Computed values

Formula; Space group; Theory; Remark; Net moment [μB/atom]
L12 Zr3Al; -; revPBE; -; 0.0
LiEuPSe4; Ama2; vdW-DF2; in its own antiferromagnetic order; 0.0